{"formula": "cubic ordered Hg0.75Cd0.25Te", "sg": "P-43m", "xc": "r2SCAN+rVV10", "E_form [eV atom⁻¹]": -0.2}
{"formula": "trigonal PrNa2CsSb2O6", "sg": "P-3", "xc": "r2SCAN+rVV10", "E_form [eV atom⁻¹]": -2.1}
{"formula": "LaPt2Si2", "sg": "I4/mmm", "xc": "r²SCAN", "E_form [eV atom⁻¹]": -1.1}
{"formula": "orthorhombic V2O5", "sg": "Pmmn", "observed": "formation enthalpy = -370.6 kcal/mol (298.15 K)", "xc": "HSE", "E_form [eV atom⁻¹]": -2.4}
{"formula": "monoclinic Bi5LaO9", "sg": "Cm", "xc": "r2SCAN+rVV10", "E_form [eV atom⁻¹]": -1.7}
{"formula": "monoclinic Ag2B2Te3S", "sg": "C2", "xc": "HSE", "E_form [eV atom⁻¹]": 0.0}
{"formula": "orthorhombic BeMgSe2", "sg": "Pna21", "xc": "r²SCAN", "E_form [eV atom⁻¹]": -1.2}
{"formula": "trigonal InSiSe3", "sg": "P-31m", "xc": "r²SCAN", "E_form [eV atom⁻¹]": -0.6}
{"formula": "orthorhombic perovskite VLaO3", "xc": "r²SCAN", "E_form [eV atom⁻¹]": -3.3}
{"formula": "rhombohedral LuLaSe2", "sg": "R-3m", "xc": "r²SCAN", "E_form [eV atom⁻¹]": -2.0}
{"formula": "rhombohedral Co12NdB6", "sg": "R-3m", "xc": "r²SCAN", "E_form [eV atom⁻¹]": -0.2}
{"formula": "ZrZn", "sg": "Pm-3m", "xc": "r²SCAN", "E_form [eV atom⁻¹]": -0.3}
{"formula": "orthorhombic Al2La3Ge2", "sg": "Immm", "case": "spin-unpolarized", "xc": "r²SCAN", "E_form [eV atom⁻¹]": -0.8}
{"formula": "monoclinic V3CaO5", "sg": "P21/m", "xc": "r2SCAN+U", "E_form [eV atom⁻¹]": -2.6}
{"formula": "MgZrO3", "sg": "R3c", "xc": "r2SCAN0", "E_form [eV atom⁻¹]": -3.5}
{"formula": "Ge3Se4", "sg": "I-42m", "xc": "r2SCAN+rVV10", "E_form [eV atom⁻¹]": -0.1}
{"formula": "trigonal ScY2N3", "sg": "P-3m1", "xc": "r²SCAN", "E_form [eV atom⁻¹]": -2.0}
{"formula": "rhombohedral HfMgO3", "sg": "R-3", "xc": "HSE", "E_form [eV atom⁻¹]": -3.2}
{"formula": "orthorhombic Ni3Pr2Ge5", "sg": "Ibam", "xc": "r²SCAN", "E_form [eV atom⁻¹]": -0.7}
{"formula": "cubic Ag3Pt", "sg": "Pm-3m", "xc": "r²SCAN", "E_form [eV atom⁻¹]": 0.0}
{"formula": "monoclinic Hf6N5", "sg": "C2/m", "xc": "r²SCAN", "E_form [eV atom⁻¹]": -1.7}
{"formula": "tetragonal ordered Zr0.8Ti0.2N", "sg": "I4/m", "xc": "r²SCAN", "E_form [eV atom⁻¹]": -1.9}
{"formula": "trigonal AlGaAg2O4", "sg": "P-3m1", "xc": "r²SCAN", "E_form [eV atom⁻¹]": -1.8}
{"formula": "orthorhombic Ti3C2N", "sg": "Immm", "xc": "r²SCAN", "E_form [eV atom⁻¹]": -1.3}